Calculated properties

## Cr3B4 (space group Immm)
r2SCAN+rVV10 results
remark: in its own antiferromagnetic order
total magnetic moment per atom: 0.00 μB per atom

## LaCoGe3 (space group I4mm)
MS2 results
total magnetic moment per atom: 0.00 μB per atom